Relaxed structures from a DFT study of the ligand transfer F* + HBr → Br* + HF, which hands Br to a top Al atom (originally bonded to 2 O and 2 F) on amorphous Al2O3 with 7.2 F per nm²

They can include metastable forms and reference structures, such as a clean host or a free molecule. Learned potentials proposed many of the starting structures, and made any amorphous part.

A slab (Al36BrF8H7O53), relaxed in r2SCAN+rVV10 with the first 52 atoms held:
105
Lattice="10.3634 0 0 -0.0736 10.699 0 0 0 27.5" pbc="T T F"
H 0.559 4.656 6
H 9.607 0.713 6.199
H 5.632 10.403 6.731
O 0.467 5.129 6.829
O 9.748 10.666 6.761
H 9.216 6.821 7.071
O 5.081 10.394 7.52
H 5.85 3.325 7.611
H 1.074 0.032 7.696
O 8.667 6.339 7.703
O 9.895 2.857 7.856
O 7.309 9.059 7.923
O 7.394 1.112 8.008
O 5.21 2.731 8.013
O 2.407 3.369 8.13
Al 9.449 4.684 8.081
Al 1.776 5.05 8.104
O 2.843 6.349 8.106
Al 8.641 10.293 8.097
O 1.708 0.529 8.281
Al 1.059 2.227 8.485
Al 5.694 1.061 8.626
O 7.882 4.029 8.639
O 9.609 8.793 8.656
Al 8.473 2.212 8.85
Al 5.698 9.097 8.78
Al 8.071 7.672 8.858
O 3.776 9.044 9.201
Al 3.864 3.176 9.336
O 0.419 4.942 9.326
O 9.387 0.712 9.424
Al 3.141 7.388 9.432
O 4.031 1.361 9.509
O 6.329 7.542 9.528
Al 2.936 10.63 9.5
O 5.972 10.427 9.972
Al 6.879 4.149 10.114
O 0.801 2.328 10.245
O 5.134 4.168 10.174
Al 10.305 8.272 10.16
O 1.593 7.613 10.329
O 9.011 7.104 10.36
O 7.605 2.534 10.503
O 2.728 4.054 10.619
Al 0.226 0.58 10.739
O 4.096 6.629 10.674
Al 0.954 4.024 10.781
O 1.936 10.629 10.955
O 7.274 5.504 11.122
Al 5.875 6.843 11.183
O 9.971 9.604 11.252
Al 4.009 4.947 11.604
Al 5.9 10.132 11.645
Al 8.884 5.893 11.699
O 10.036 4.494 11.908
Al 1.998 7.344 12.036
Al 8.094 1.863 12.084
O 6.31 8.459 12.18
O 9.795 1.276 12.252
O 2.381 5.75 12.429
O 6.949 0.593 12.542
O 5.291 5.861 12.572
O 4.431 10.597 12.569
O 0.328 7.505 12.719
Al 2.59 10.455 12.689
Al 10.044 9.184 12.935
O 2.841 8.548 13.033
O 3.723 3.929 13.164
O 2.318 1.525 13.26
O 8.036 3.177 13.251
O 8.729 5.893 13.533
O 0.946 10.211 13.555
Al 0.565 1.238 13.679
Al 9.62 4.146 13.761
Al 5.522 0.537 13.931
Al 7.008 8.556 13.864
O 8.726 8.692 13.898
Al 2.466 4.938 14.031
O 5.487 2.279 14.125
Al 3.64 2.435 14.094
Al 5.238 5.903 14.284
Al 10.223 6.76 14.311
O 0.716 5.193 14.385
O -0.003 2.637 14.552
Al 6.936 3.135 14.663
O 6.516 7.117 14.719
Al 2.923 7.912 14.703
O 3.551 6.251 14.791
O 6.506 10.062 14.762
F 3.98 0.739 14.945
F 9.534 0.271 15.131
O 6.253 4.711 15.082
Al 7.735 5.815 15.227
F 1.223 7.705 15.159
F 2.748 3.47 15.267
O 8.658 4.259 15.481
Al 7.911 0.086 15.722
F 3.764 8.904 15.701
O 7.697 1.86 15.754
F 9.181 6.82 15.76
Al 9.307 2.696 15.997
F 7.909 9.845 17.094
F 9.976 2.361 17.455
H 7.415 7.97 17.557
Br 7.035 6.607 17.848

A slab (Al36BrF8H7O53), relaxed in r2SCAN+rVV10 with the first 52 atoms held:
105
Lattice="10.3634 0 0 -0.0736 10.699 0 0 0 27.5" pbc="T T F"
H 0.559 4.656 6
H 9.607 0.713 6.199
H 5.632 10.403 6.731
O 0.467 5.129 6.829
O 9.748 10.666 6.761
H 9.216 6.821 7.071
O 5.081 10.394 7.52
H 5.85 3.325 7.611
H 1.074 0.032 7.696
O 8.667 6.339 7.703
O 9.895 2.857 7.856
O 7.309 9.059 7.923
O 7.394 1.112 8.008
O 5.21 2.731 8.013
O 2.407 3.369 8.13
Al 9.449 4.684 8.081
Al 1.776 5.05 8.104
O 2.843 6.349 8.106
Al 8.641 10.293 8.097
O 1.708 0.529 8.281
Al 1.059 2.227 8.485
Al 5.694 1.061 8.626
O 7.882 4.029 8.639
O 9.609 8.793 8.656
Al 8.473 2.212 8.85
Al 5.698 9.097 8.78
Al 8.071 7.672 8.858
O 3.776 9.044 9.201
Al 3.864 3.176 9.336
O 0.419 4.942 9.326
O 9.387 0.712 9.424
Al 3.141 7.388 9.432
O 4.031 1.361 9.509
O 6.329 7.542 9.528
Al 2.936 10.63 9.5
O 5.972 10.427 9.972
Al 6.879 4.149 10.114
O 0.801 2.328 10.245
O 5.134 4.168 10.174
Al 10.305 8.272 10.16
O 1.593 7.613 10.329
O 9.011 7.104 10.36
O 7.605 2.534 10.503
O 2.728 4.054 10.619
Al 0.226 0.58 10.739
O 4.096 6.629 10.674
Al 0.954 4.024 10.781
O 1.936 10.629 10.955
O 7.274 5.504 11.122
Al 5.875 6.843 11.183
O 9.971 9.604 11.252
Al 4.009 4.947 11.604
Al 5.909 10.12 11.644
Al 8.89 5.89 11.677
O 10.032 4.491 11.903
Al 1.99 7.335 12.037
Al 8.106 1.858 12.08
O 6.339 8.453 12.193
O 9.808 1.285 12.251
O 2.366 5.735 12.42
O 6.954 0.588 12.538
O 5.285 5.871 12.577
O 4.435 10.58 12.559
O 0.321 7.492 12.697
Al 2.587 10.46 12.691
Al 10.046 9.174 12.932
O 2.835 8.533 13.047
O 8.027 3.177 13.238
O 3.719 3.947 13.19
O 2.309 1.515 13.294
O 8.685 5.893 13.493
O 0.956 10.189 13.545
Al 0.535 1.21 13.738
Al 9.618 4.145 13.746
Al 5.536 0.533 13.912
Al 7.026 8.534 13.889
O 8.77 8.554 13.916
Al 2.414 4.944 14.035
O 5.481 2.275 14.128
Al 3.626 2.44 14.111
Al 5.172 5.897 14.286
Al 10.119 6.826 14.314
O 0.659 5.244 14.381
O -0.013 2.655 14.578
Al 6.932 3.138 14.656
O 6.467 7.112 14.748
Al 2.837 7.91 14.717
F 9.413 0.276 14.816
O 3.495 6.264 14.802
O 6.53 10.056 14.758
F 4.016 0.696 14.936
O 6.214 4.71 15.066
Al 7.696 5.793 15.082
F 1.131 7.736 15.17
F 2.709 3.488 15.265
O 8.608 4.277 15.437
Al 7.916 0.135 15.702
O 7.71 1.895 15.761
F 9.042 6.769 15.79
F 3.603 8.909 15.782
Al 9.293 2.772 16.021
H 2.552 10.32 16.573
Br 1.605 0.513 17.031
F 8.11 10.023 17.099
F 9.915 2.556 17.52

A slab (Al36BrF8H7O53), relaxed in r2SCAN+rVV10 with the first 52 atoms held:
105
Lattice="10.3634 0 0 -0.0736 10.699 0 0 0 27.5" pbc="T T F"
H 0.559 4.656 6
H 9.607 0.713 6.199
H 5.632 10.403 6.731
O 0.467 5.129 6.829
O 9.748 10.666 6.761
H 9.216 6.821 7.071
O 5.081 10.394 7.52
H 5.85 3.325 7.611
H 1.074 0.032 7.696
O 8.667 6.339 7.703
O 9.895 2.857 7.856
O 7.309 9.059 7.923
O 7.394 1.112 8.008
O 5.21 2.731 8.013
O 2.407 3.369 8.13
Al 9.449 4.684 8.081
Al 1.776 5.05 8.104
O 2.843 6.349 8.106
Al 8.641 10.293 8.097
O 1.708 0.529 8.281
Al 1.059 2.227 8.485
Al 5.694 1.061 8.626
O 7.882 4.029 8.639
O 9.609 8.793 8.656
Al 8.473 2.212 8.85
Al 5.698 9.097 8.78
Al 8.071 7.672 8.858
O 3.776 9.044 9.201
Al 3.864 3.176 9.336
O 0.419 4.942 9.326
O 9.387 0.712 9.424
Al 3.141 7.388 9.432
O 4.031 1.361 9.509
O 6.329 7.542 9.528
Al 2.936 10.63 9.5
O 5.972 10.427 9.972
Al 6.879 4.149 10.114
O 0.801 2.328 10.245
O 5.134 4.168 10.174
Al 10.305 8.272 10.16
O 1.593 7.613 10.329
O 9.011 7.104 10.36
O 7.605 2.534 10.503
O 2.728 4.054 10.619
Al 0.226 0.58 10.739
O 4.096 6.629 10.674
Al 0.954 4.024 10.781
O 1.936 10.629 10.955
O 7.274 5.504 11.122
Al 5.875 6.843 11.183
O 9.971 9.604 11.252
Al 4.009 4.947 11.604
Al 5.906 10.122 11.645
Al 8.891 5.891 11.678
O 10.033 4.492 11.904
Al 1.989 7.336 12.038
Al 8.103 1.857 12.081
O 6.335 8.455 12.194
O 9.805 1.283 12.254
O 2.366 5.737 12.418
O 6.953 0.587 12.541
O 5.286 5.87 12.578
O 4.432 10.581 12.561
O 0.318 7.491 12.7
Al 2.584 10.455 12.691
Al 10.043 9.173 12.93
O 2.831 8.536 13.04
O 8.032 3.18 13.239
O 3.715 3.943 13.184
O 2.303 1.515 13.287
O 8.695 5.896 13.495
O 0.949 10.189 13.543
Al 0.536 1.209 13.734
Al 9.626 4.148 13.746
Al 5.526 0.53 13.918
Al 7.022 8.542 13.889
O 8.762 8.577 13.916
Al 2.424 4.946 14.032
O 5.477 2.276 14.108
Al 3.621 2.436 14.105
Al 5.18 5.906 14.289
Al 10.141 6.819 14.318
O 0.67 5.238 14.382
O -0.009 2.653 14.58
Al 6.918 3.139 14.639
O 6.477 7.115 14.749
Al 2.861 7.923 14.717
O 3.501 6.263 14.798
O 6.529 10.061 14.765
F 9.433 0.289 14.87
F 4.009 0.715 14.934
O 6.223 4.714 15.062
Al 7.707 5.798 15.08
F 1.153 7.732 15.168
F 2.712 3.483 15.265
O 8.626 4.288 15.445
Al 7.908 0.142 15.708
F 3.703 8.909 15.723
O 7.694 1.904 15.751
F 9.057 6.779 15.786
Al 9.278 2.766 16.004
Br 1.771 0.293 16.968
F 8.103 10.082 17.135
F 9.883 2.503 17.516
H 0.744 1.035 17.633
